Compound & Space group & Case & Theory & Remark & Result \\
\hline
Co6 Ge4 Pd1 & P3m1 & - & PBEsol+SOC & - & average DOS within approximately ±0.4 eV of the Fermi level 1.067 states/eV per atom; largest local spin magnetic moment μ$_{spin}$ 1.282 μB; magnitude of the largest atomic orbital magnetic moment 0.123 μB \\
Au2 F12 Mg1 & P$\bar{4}$m2 & under 1.5 GPa & r²SCAN+D3(BJ) & - & cell length a 5.851 angstrom; lattice constant c 6.261 angstrom; mass density 5.007 g/cm3; average distance from each atom to its closest neighbor 1.941 angstrom; min. F–1NN distance 1.899 angstrom; first-shell F bond distance (max.) 1.929 angstrom \\
Al5 Co1 Ni4 & P4/mmm & - & DFT-PBEsol & - & formation energy from the elements -0.67 eV per atom \\
Fe5 Pd4 Pt1 & Cmmm & - & EAM (force field) & without LO-TO splitting & highest optical phonon frequency at Γ 245 1/cm \\